Computed values

| Crystal | Symmetry | Theory | Result |
|---|---|---|---|
| AuPaBr₆ | P1̄, #2 | r2SCAN+rVV10 | electron effective mass along [100] 22 m_0 |
| La₄Pd₂O | I4/mmm, #139 | r²SCAN | reflectivity at 450 nm 36 %; reflectivity at 550 nm 49 %; reflectivity at 633 nm 49 %; reflectivity at 650 nm 50 % |
| Ba₈RhAu₂Ga | Cmmm, #65 | r²SCAN | mean net atomic charge of Ba from Bader analysis 0.92 e; mean net atomic charge of Rh from Bader analysis -2.00 e; mean net atomic charge of Au from Bader analysis -1.67 e; mean net atomic charge of Ga from Bader analysis -1.99 e |
| Cs₃AgSe | P2₁/m, #11 | r2SCAN+rVV10 | calculated minimum direct band gap 0.25 eV |